## ScAsO₃ (space group R3m)
DFT (r2SCAN) results
elastic Debye temperature: 399.1 K

## Lu2TeS (space group R-3m)
hybrid DFT (HSE06) results
elastic Debye temperature: 229.9 K

## ordered Sn₀.₂Si₀.₈ (space group I4₁/amd)
DFT (PBEsol) results
elastic Debye temperature: 441.9 K

## Sr₂CdGeN (space group P2₁/m)
DFT (PBEsol) results
elastic Debye temperature: 256.4 K

## CuAgSbO₃ (space group Pc)
DFT (PBEsol) results
elastic Debye temperature: 249.0 K

## NbMoN2 (space group P-6m2)
optB88-vdW results
elastic Debye temperature: 699.5 K

## LiNbTe₂ (space group P6₃/mmc)
DFT (r2SCAN) results
elastic Debye temperature: 272.8 K

## InSiO3 (space group P-31m)
DFT (r2SCAN) results
elastic Debye temperature: 498.4 K

## TaIr₅ (space group C2/m), on the lattice of TaPt5
DFT (r2SCAN) results
elastic Debye temperature: 377.2 K

## ordered Ru₂Si₀.₅Ge₀.₅ (space group Pmc2₁)
DFT (PBEsol) results
elastic Debye temperature: 449.1 K

## MgLa₃S (space group Pmmm)
hybrid DFT (HSE06) results
elastic Debye temperature: 182.7 K

## Zr₃Nb₃Ir₂ (space group Pmm2)
DFT (r2SCAN) results
elastic Debye temperature: 307.4 K